Calculated properties

## Be-doped rock-salt MgO (2 Be replacing Mg in 16 formula units), (111) epilayer at +2% biaxial strain, single SQS cell of P1 symmetry
LDA results
remark: not checked against measurements
computed energy gap: 4.5 eV

## amorphous Ga2O3, O atom (bonded to 3 Ga; 2.41 Å from the defect) at interstitial H (charge -1; as H on metal; nearest metals Ga at 1.6 Å, Ga at 2.3 Å, Ga at 2.6 Å, Ga at 2.7 Å and Ga at 3.1 Å)
r2SCAN results
remark: not checked against measurements; a learned potential made the glass; usually not the lowest form at this charge; includes a lasting rearrangement of the glass; without the cell's charged background, about 0.2 eV higher per unit of positive charge; with the core hole its sign may differ
initial-state O 1s core-level binding energy shift relative to the O average in the defect-free film: 0.35 eV
initial-state contribution to the O 1s binding energy shift, referenced to the same atom with no defect present: 0.10 eV

## AlMo<sub>3</sub> (Pm-3n), disorder due to antisite defects, long-range order parameter S = 0.50, with 1 fully ordered and 0 fully disordered
PBEsol results
shortest Al–Al distance: 2.50 Å
shortest Al–Mo distance: 2.48 Å
shortest Mo–Mo distance: 2.32 Å

## gaseous AlH(NCO), name: hydrido(isocyanato)aluminium
ωB97M-V//ωB97X-D3(BJ) results
Al 3p character of the orbital vacated on vertical ionization: 37 %
Al 3s character of the orbital vacated on vertical ionization: 34 %
H 1s character of the orbital vacated on vertical ionization: 13 %
N 2p character of the orbital vacated on vertical ionization: 4 %
ionized-orbital character not attributable to occupied free-atom shells (vertical ionization): 6 %
RMS radius of the orbital vacated by vertical ionization: 1.8 Å

## one Nb atom on free-standing monolayer 1H-MoS2 with two neighbouring S vacancies in the upper face
HSE06+rVV10 on r2SCAN+rVV10 geometries results
remark: not checked against measurements; from below, a trap on the path costs more to leave
top-to-bottom penetration barrier (E<sub>b</sub>) from the as-landed adsorbed state: 3.63 eV
ΔE‡ for upward passage through the sheet, relative to the landing site on the lower face: 0.74 eV

## zinc-blende Ge<sub>0.5</sub>Si<sub>0.5</sub> (F-43m), Nb at the Ge position (Nb<sub>Ge</sub>), ordered supercell, defect charge +1, Nb displaced from the lattice site after relaxation
HSE06 results
remark: from a small supercell, whose images affect the defect strongly
on-site IFC of Nb (softest axis): 7.1 eV/Å²
intermediate principal on-site spring constant k<sub>mid</sub> of niobium: 17.6 eV/Å²
largest eigenvalue of the on-site force-constant matrix of Nb: 17.6 eV/Å²

## gas-phase reaction SiCl(CH3)3 + Si(OH)(OSiH3)3 → Si(OH)(CH3)3 + SiCl(OSiH3)3, second reactant: a molecular model of a lone silanol; surface modeled: silica
transition-state theory with Eckart tunneling on ωB97M-V//ωB97X-D3(BJ) results
remark: not checked against measurements; a lower saddle may exist
log10 P<sub>rxn</sub> (per collision, T = 100 °C, high-pressure limit): -21.1
log10 P<sub>rxn</sub> (per collision, T = 200 °C, high-pressure limit): -18.3
log10 P<sub>rxn</sub> (per collision, T = 300 °C, high-pressure limit): -16.5
log10 P<sub>rxn</sub> (per collision, T = 400 °C, high-pressure limit): -15.1

## isolated neutral Xe–Hg diatomic system, different orbitals for different spins, lowest state found
scalar-relativistic r2SCAN results
difference between the numbers of majority- and minority-spin electrons at 0.4 Å: 4
difference between the numbers of majority- and minority-spin electrons at 0.45 Å: 4
difference between the numbers of majority- and minority-spin electrons at 0.5 Å: 2
difference between the numbers of majority- and minority-spin electrons at 0.6 Å: 4
difference between the numbers of majority- and minority-spin electrons at 0.7 Å: 2
difference between the numbers of majority- and minority-spin electrons at 0.8 Å: 4

## baddeleyite-type HfO<sub>2</sub>, Ta at the Hf position (Ta<sub>Hf</sub>), Δμ<sub>i</sub> = 0 for all elements, relative to the elemental phases
r2SCAN with HSE06 band edges results
remark: not checked against measurements
E<sub>form</sub> (E<sub>F</sub> at midgap): 1.75 eV
stable charge state q at midgap E<sub>F</sub>: 1 e

## Si, Bi-C pair (Bi<sub>Si</sub>–C<sub>Si</sub>), charge +1, atom: C with 3 Si at 1.99 Å and 1 Bi at 2.40 Å, part of the defect
PBEsol ΔSCF on r2SCAN geometries results
remark: such values missed their lab check; one k-point can split like atoms by about 0.3 eV; less sure, as charge may have moved towards the hole
C 1s core-level shift with respect to C_Si in the 0 charge state: 0.23 eV

## In-Ga-Zn oxide (amorphous, 3:1:1 metal atomic ratio), O atom (bonded to 1 Ga and 2 Zn; 2.68 Å from the defect) at an O vacancy (charge +2; the missing O was bonded to 1 In and 3 Zn; nearest metals Zn at 2.2 Å, Zn at 2.6 Å, In at 2.7 Å, Zn at 2.7 Å and Zn at 3.3 Å)
r2SCAN results
remark: not checked against measurements; a learned potential made the glass; without the cell's charged background, about 0.2 eV higher per unit of positive charge; with the core hole its sign may differ
initial-state O 1s core-level binding energy shift relative to the O average in the defect-free film: -0.03 eV
initial-state contribution to the O 1s binding energy shift, referenced to the same atom with no defect present: 0.18 eV

## melt-quenched amorphous InGaZnO<sub>4</sub> (quench rate 270 K/ps), O atom (bonded to 1 In and 2 Ga at 1.83 to 2.07 Å), pristine, quenched model 5
LAK on r2SCAN geometries results
remark: such values missed their lab check; a learned potential made the glass
electric quadrupole coupling constant C_Q of the O-17 nucleus: 4.23 MHz

## amorphous RuO<sub>2</sub> film on Ru(0001) bearing 3.8 OH/nm² (model of the native oxide on Ru), reaction Ru(tmm)(CO)3 → C7H5O3Ru* + H* (by C-H scission; Ru(tmm)(CO)3 = tricarbonyl(trimethylenemethane)ruthenium), A = 1.57 nm² per cell
r2SCAN+rVV10 results
remark: not checked against measurements; one patch of a glass that a learned potential made
reaction energy from the separated reactants to the adsorbed products: -0.24 eV

## Co at the Σ9 (111)/(-1-15) asymmetric [1-10] tilt boundary of an fcc Cu bicrystal, on the Cu site under the strongest compression, 1 solute/1.00 nm²
r2SCAN results
remark: this method missed its lab check
segregation energy from substitutional solution in bulk copper (negative when the solute is bound): 0.10 eV

## [Zn(C<sub>2</sub>O<sub>4</sub>)(OH)(H<sub>2</sub>O)<sub>2</sub>]⁻ in aqueous solution, distorted trigonal bipyramidal, singlet, ligand bound by 2 carboxyl O; ligand, in any protonation state: oxalate
B3LYP-D4/C-PCM with no outer waters results
O–H distance for the bond involving the most positive hydrogen atom: 0.971 Å
zero-point energy (ZPE): 226.7 kJ/mol
CN(Zn): 5

## gas-phase dissociative electron attachment e⁻ + SiHEt2 → SiHEt + C2H5⁻
ωB97M-V//ωB97X-D3(BJ) results
remark: not checked against measurements
thermochemical threshold at 0 K: 2.68 eV

## dissociation of adsorbed CH<sub>3</sub>CH<sub>2</sub>CH<sub>2</sub> into CH<sub>3</sub>CHCH<sub>2</sub>* and H* on Si-terminated Mo<sub>3</sub>Si(110)
harmonic transition-state theory on r2SCAN+rVV10//rev-vdW-DF2 results
remark: the same calculation in rev-vdW-DF2 missed its lab check on barriers
log10 k<sub>fwd</sub> (s⁻¹) at 200 °C: 1.5
log10 k<sub>fwd</sub> (s⁻¹) at 300 °C: 3.4
log10 k<sub>fwd</sub> (s⁻¹) at 400 °C: 4.8
common logarithm of the rate constant of the back reaction in s⁻¹ per site, at 300 °C and unit coverages: 9.9

## 4H-SiC, Pb at the C position (Pb<sub>C</sub>), substitutional site 2b, coordination number 4 with Si ligands, mean bond length at the site 1.88 Å
r2SCAN with HSE06 band edges results
remark: such peaks were too low in GaN
peak photon energy emitted if electron capture by the +1 charge state is radiative: 1.52 eV

## gaseous P(OEt), name: ethoxophosphorus
ωB97X-D3(BJ) results
zero-point vibrational energy (ZPVE): 1.928 eV

## gaseous Si(NEt2)(OMe)3, name: (diethylamino)trimethoxysilane
ωB97X-D3(BJ) results
d(Si–N): 1.699 Å
distance between the central Si atom and a coordinating O atom: 1.640 Å
smallest ∠(N–Si–O): 107 °
largest nitrogen–silicon–oxygen bond angle: 115 °
smallest oxygen–silicon–oxygen angle: 105 °
largest ∠O–Si–O: 113 °

## H-covered Ge0.875Sn0.125(001)-2×1, strained to the lattice of Ge (−1.9%), reaction H* + H* → H2(g) (recombinative desorption) at neighbouring atoms of two dimers in one row (Ge-H and Ge-H), 2.56 nm² cell
transition-state theory on HSE06-D3(BJ)//r2SCAN+rVV10 results
remark: r2SCAN+rVV10 missed its lab check on barriers; one random arrangement of the alloy
log₁₀ of the first-order rate constant for barrier crossing at 300 °C, in s⁻¹: 0.2
log₁₀ of the first-order rate constant for barrier crossing at 400 °C, in s⁻¹: 2.1
log₁₀ of the first-order rate constant for barrier crossing at 500 °C, in s⁻¹: 3.6

## surface dissociation step AlCl2F* + * → AlCl2* + F* on Al/Ir-terminated IrAl(110)
r2SCAN+rVV10//rev-vdW-DF2 results
remark: the same calculation in rev-vdW-DF2 missed its lab check; the saddle is mainly another motion than the bond's breaking
energy barrier for the surface reaction from the adsorbed initial state: 1.18 eV
E<sub>a</sub>,app (from the gas-phase reactant): -1.31 eV

## Al-substituted Ta site in an a-HfO<sub>2</sub> layer stack contacted by TaN(001) electrodes, electrode termination layer at interface 1, bonded to 5 N and 1 O atoms, sheet density 8.0×10¹³/cm²
r2SCAN results
remark: one site in one model
d<sub>min</sub> of the Al atom (bond to O): 1.82 Å
Q<sub>Bader</sub>(Al): 2.50 e

## W at the Σ11 (113)[1-10] symmetric tilt grain boundary in fcc Rh, 1.19 solute atoms per nm²
r2SCAN results
remark: this method missed its lab check; the solute's site lies off the boundary plane
segregation energy at the most stable site, relative to the most stable site in bulk Rh (negative = bound): -0.01 eV

## aqueous conversion of [Mn(OH)4(H2O)2]⁻ (octahedral, quintet) to [Mn(OH)4(H2O)]⁻ (square pyramidal, quintet), equation balanced using liquid H2O
PBE0-D3(BJ)/SMD//B3LYP-D4 with no outer waters results
remark: not checked against measurements; a structure keeps a stray imaginary mode
standard Gibbs free energy change at 25 °C: -13.3 kJ/mol

## the aqueous cleavage of the Si-N bond of Si(NH2)3-NHSiH3 (a cluster model of silicon nitride) by OH⁻ with N(CH3)4⁺, 3 further explicit waters, etchant at 1 mol/L, its parts already together, associative path
PBE0-D3(BJ)/SMD//B3LYP-D4 results
remark: this method missed its lab check
free energy of the adduct INT4 relative to the isolated reactants at 25 °C: 53.5 kJ/mol
relative Gibbs energy of transition state 5 (Si–N scission, 25 °C, separated reactants = 0): 64.0 kJ/mol
ΔG<sub>PC</sub> relative to isolated reactants (T = 25 °C): -24.9 kJ/mol

## VCl<sub>3</sub>I → VCl<sub>2</sub>I + Cl (gas phase)
B2GP-PLYP-D3(BJ)//ωB97X-D3(BJ) results
remark: not checked against measurements
bond dissociation energy at 0 K: 3.55 eV

## α-cristobalite SiO2(101) with 4.9 single silanols per nm², band of the O-H stretch of hydrogen-bonded OH bonded to Si (one mode per cell) at the reacting site after the step Hf-O-H* + HfCl4 → Hf-O-HfCl3* + HCl (earlier: HfCl4 binds at O-H and loses Cl as HCl, then H2O replaces the grafted group's Cl with OH, releasing HCl (three times)), 1.6 nm² cell
r2SCAN+rVV10 results
remark: such values missed their lab check in r2SCAN+rVV10; the product may have lower forms; rough for a hydrogen-bonded group
ν<sub>anh</sub> (Morse estimate): 3321 1/cm

## RuO<sub>4</sub>(ads) → RuO<sub>3</sub>(ads) + O(ads) on Ru(0001) at a NH precoverage of 7.9 nm⁻², in-plane cell area 1.02 nm²
RPBE//rev-vdW-DF2 results
remark: the layer rearranges into a higher form than its reference, and a lower one may exist; the top lies below the separated reactants or products
E<sub>a</sub>,app (from the gas-phase reactant): -1.39 eV

## amorphous In-Ga-Zn oxide (In:Ga:Zn = 1:3:2), O atom (bonded to 1 In and 2 Ga; 3.57 Å from the defect) at interstitial H (charge +1; as a hydroxyl; nearest metals Zn at 2.4 Å, In at 2.5 Å, In at 2.8 Å, Ga at 2.9 Å and Zn at 2.9 Å)
HSE06 on r2SCAN geometries results
remark: such values missed their lab check; a learned potential made the glass; the sign means little, as η is near 1
electric quadrupole coupling constant C_Q of the O-17 nucleus: -4.08 MHz

## Al_i in amorphous La<sub>2</sub>Si<sub>2</sub>O<sub>7</sub>, +2 charge state, Fermi level at the middle of the gap, averaged over supercells using the most stable site in each
r2SCAN results
remark: not checked against measurements; a learned potential made the glass; charge or spin leaves the guest in some cells
E<sub>sol</sub> vs. bulk Al: -1.58 eV
E<sub>sol</sub> vs. isolated Al atom: -5.17 eV

## Pd<sub>2</sub>Si (P-62m), unsupported (0001) film with a thickness of 0.55 nm, made, 3 atomic layers, both surfaces Pd/Si-terminated and cleaved 1.75 Å above the next Pd/Si layer
RPBE on rescaled r2SCAN geometries results
N(E<sub>F</sub>): 0.801 states/(eV atom)